Formula	Space group	Functional	CBM effective mass [m_0]
orthorhombic RbHgPuSe<sub>3</sub>	Cmcm	r2SCAN+rVV10	4.90
triclinic Cu<sub>2</sub>NiTaO<sub>6</sub>	P1	r2SCAN+U	5.40
monoclinic Cu<sub>2</sub>S<sub>2</sub>O<sub>7</sub>	C2/c	r2SCAN meta-GGA	0.76
Na2AcIO6	P21/c	r2SCAN meta-GGA	0.61